Calculated properties

r²SCAN+rVV10 run on Sr6In2ON (space group Fm-3m, no. 225) finished: pressure coefficient of the band gap dE_g/dP = -31.1 meV/GPa, calculated band gap volume deformation potential = 1.34 eV, calculated hydrostatic deformation potential of the lowest direct gap (dE/d ln V) = 0.46 eV, logarithmic volume derivative of the magnetic moment = 0.10, K = 43.1 GPa
r2SCAN meta-GGA run on CaZn3F8 (space group Cm) finished: pressure coefficient of the band gap dE_g/dP = 17.1 meV/GPa, calculated band gap volume deformation potential = -1.35 eV, calculated hydrostatic deformation potential of the lowest direct gap (dE/d ln V) = -2.18 eV, K = 79.1 GPa